Simulation summary

With r²SCAN+rVV10, we obtain for the band of the symmetric C-H stretch of CH3 bonded to Si (3 modes per cell) at the reacting site after the step O-H* + SiMe3(NMe2) → O-SiMe3* + HNMe2 on hydroxyl-covered monoclinic ZrO₂(001) with 7.5 bridged OH groups per nm² (in-plane cell area of 1.1 nm²) (remark: not checked against measurements; the product may have lower forms) an infrared intensity I_⊥ (per cell, field perpendicular to the surface plane) of 1.4 km/mol.
Calculations on the band of the antisymmetric Hf-O stretch of O bonded to two Hf (one mode per cell) at the reacting site before the step O-HfCl3* + H2O → O-HfCl2(OH)* + HCl (earlier: HfCl4 binds at O-H and loses Cl as HCl) on a-HfO₂ terminated by OH at an areal density of 6.7 nm⁻² (in-plane cell area of 1.2 nm²) with PBEsol (remark: one small patch, and a learned potential made the glass) yield a bond length averaged over the stretching bonds of 1.908 Å.
With r2SCAN, we obtain for an O atom (bonded to 1 In and 2 Ga; 4.00 Å from the defect) at interstitial H (charge +1; as a hydroxyl; nearest metals Ga at 2.4 Å, Ga at 2.5 Å, Ga at 3.2 Å, Ga at 3.2 Å and In at 3.5 Å) in amorphous phase of In-Ga-Zn-O with 2:3:1 cation stoichiometry (remark: such values missed their lab check; a learned potential made the glass; includes a lasting rearrangement of the glass) a ¹⁷O quadrupolar coupling constant C_Q of 3.39 MHz and an electric field gradient asymmetry parameter of 0.45.
With r2SCAN, we obtain for a hydroxyl's O at an O vacancy holding two H (charge +2) in a-InGaO (In:Ga = 1:5) (remark: such values missed their lab check; a learned potential made the glass; some sites include a lasting rearrangement of the glass) an average magnitude of C_Q = e²qQ/h for ¹⁷O across 9 sites of 5.90 MHz, a smallest absolute ¹⁷O quadrupole coupling constant C_Q among 9 sites of 4.08 MHz, a 9-site maximum of the magnitude of C_Q = eQV_zz/h for O-17 of 7.30 MHz and a ¹⁷O NQCC (C_Q) magnitude scatter (1σ, N = 9 sites) of 1.07 MHz.
With r²SCAN with HSE06 band edges, we obtain for substitutional Rh on the Al site in cubic ordered In₀.₂₅Al₀.₇₅As (P4̄3m) (ordered alloy) (remark: less sure for a partly filled d or f shell; may be too deep) a (-1/0) charge transition level above the VBM of 1.20 eV, a (-1/0) charge transition level below the CBM of 0.95 eV, a (-2/-1) charge transition level above the VBM of 1.84 eV and a (-2/-1) charge transition level below the CBM of 0.31 eV.
Calculations on a defect pair of substitutional Ta on the Hf site and an interstitial H atom in ordered Hf₀.₅Zr₀.₅O₂ (Pc) (ordered alloy, ground-state structure in each charge state) with HSE06 (remark: not checked against measurements) yield a (-2/-1) charge transition level above the VBM of 4.93 eV, a pressure dependence of the (-1/-2) level above E_V, d(E_T − E_V)/dP of 15 meV/GPa and a pressure coefficient of the depth of the (-1/-2) charge transition level below the conduction band edge of -5 meV/GPa.
With PW6B95-D3(BJ)//ωB97X-D3(BJ), we obtain for the gas-phase formation of WOClF₃ and SiCl₃F from WOF₄ and SiCl₄ via ligand exchange (remark: not checked against measurements) a molar reaction enthalpy Δ_rH at T = 298 K of -28.5 kJ mol⁻¹.
With PBEsol, we obtain for titanium diffusion along the Σ=5 (001) twist boundary of face-centred cubic Ir (remark: the same calculation in r2SCAN missed its lab check) an E_seg relative to the most stable bulk Ir site (negative = bound) of -0.18 eV.
Calculations on the reaction Mo(N(CH3)2)4* → Mo(N(CH3)2)3* + N(CH3)2* on Mo(321) precovered with 5.4 Si per nm² (1.67 nm² cell) with r²SCAN+rVV10//rev-vdW-DF2 (remark: the same calculation in rev-vdW-DF2 missed its lab check on clean surfaces' barriers; the barrier may be too high, as the path starts above the reactants' lowest state; only an estimate, as no saddle converged) yield an activation barrier relative to the adsorbed reactant of 0.63 eV and a transition-state level on the energy profile, with the gas-phase reactant as zero of -0.81 eV.
With r²SCAN+rVV10, we obtain for one H2 molecule in glassy MgAl₂O₄ (most favorable site in one cell, center to nearest glass atom 2.37 Å before insertion, shortest contact after insertion 2.31 Å for H–O, no thermal motion) (remark: a learned potential made the glass) a rigid-host harmonic ω_max of the guest of 4320 cm⁻¹, a 2nd highest harmonic normal-mode frequency of the gas species with the glass network fixed of 690 cm⁻¹, a 3rd highest harmonic vibrational wavenumber of the guest in the rigid glass of 640 cm⁻¹, a 4th highest harmonic frequency of the guest (host atoms fixed) of 510 cm⁻¹, a 5th highest harmonic frequency of the guest (host atoms fixed) of 410 cm⁻¹ and a 6th highest harmonic frequency of the guest (host atoms fixed) of 360 cm⁻¹.
Calculations on the reactant complex of the gas-phase abstraction Ti(CH3CH(CH3)O)4 + OH → Ti(CH3CH(CH2)O)(CH3CH(CH3)O)3 + H2O (doublet) with PBE0-D3(BJ)//ωB97X-D3(BJ) (remark: not checked against measurements) yield an enthalpy relative to the separated reactants at 298 K of -68.8 kJ mol⁻¹.
Calculations on tetragonal Al₃Ta (I4/mmm) (D022, uniaxial [001] tension under a fixed hydrostatic tension of 2 GPa, all other stress components relaxed, stress and strain taken as increments from the hydrostatic state) with r2SCAN yield a lowest phonon frequency at 12.5% tensile strain (small-supercell wavevectors, translational modes excluded, negative if imaginary) of 1.54 THz.
With B3LYP-D4/C-PCM, we obtain for the first transition state in the aqueous cleavage of the Si-O bond of Si(OH)2-O in the ring Si(OH)2O(SiH2O)4 (a cluster model of SiO2) by H3PO4 with H3O⁺ (3 further explicit waters, etchant at 1 mol/L, its parts already together, associative path; at this point: Si-O forms) an internuclear distance of the scissile Si–O bond to the leaving group of 1.682 Å, a modulus of the imaginary frequency ω_i of 114 cm⁻¹, a r(Si–O, forming) of 2.316 Å and a ∠(forming bond, bond to LG) of 178 degrees.
Calculations on ligand substitution in water (C₄H₄O₅²⁻ + [Ce(H₂O)₈]³⁺ ⇌ [Ce(C₄H₄O₅)(H₂O)₆]⁺ + 2 H₂O) (ligand, in any protonation state: L-malate) with PBE0-D3(BJ)/SMD//B3LYP-D4 with no outer waters (remark: the same calculation in ωB97M-V/SMD missed its lab check; the method's mean absolute error on like measurements is 10.0 log units) yield a log K for binding at 25 °C of 13.2.
With rev-vdW-DF2//r²SCAN+rVV10, we obtain for the reaction OH(surface) + HF(g) → F(surface) + H2O(g) on α-quartz SiO2(10-10) with 7.6 vicinal silanols per nm², after replacing 5.3 OH per nm² by F (surface area of 1.31 nm² per cell) (remark: not checked against measurements) a mean differential reaction energy over the range from zero to this coverage of -0.18 eV and a ΔE_r averaged over the coverage interval starting at 2.3 nm⁻² and ending at this coverage of -0.20 eV.
Calculations on a loss peak (mostly the N-H stretch of weakly hydrogen-bonded NH bonded to three Al) in the infrared difference spectrum (after less before, reacting groups only, field normal to the surface, 20 cm-1 line width) of the step N-H* + N-Hf(NH2)3* → (N)2Hf(NH2)2* + NH3 (earlier: HfCl4 binds at N-H and loses Cl as HCl, then NH3 replaces the grafted group's Cl with NH2, releasing HCl (three times)) on AlN(10-10), with one NH2 on each top Al and one H on each top N (0.9 nm² cell) with r²SCAN+rVV10 (remark: not checked against measurements; the product may have lower forms) yield an I_IR lost per cell (one line of equal height) of 10 km/mol.